With transition-state theory on optB88-vdW//r2SCAN+rVV10, we obtain for the reaction Mo(CO)6 → Mo(CO)5* + CO* at a full inhibitor layer of methanethiol (bound by MeSH → CH3S* + ½ H2; 6.2 per nm²) on clean (100)-oriented TiN surface (10 Pa gas pressure, 1.78 nm² cell) (remark: not checked against measurements; from a constrained structure, not a true saddle; the final products' energy is unknown; with estimated vibrations) a log10 of the net rate per site in s⁻¹, ignoring competing reactions (150 °C) of -36.6, a log10 of the net rate per site in s⁻¹, ignoring competing reactions (250 °C) of -30.0 and a log10 of the net rate per site in s⁻¹, ignoring competing reactions (350 °C) of -25.5.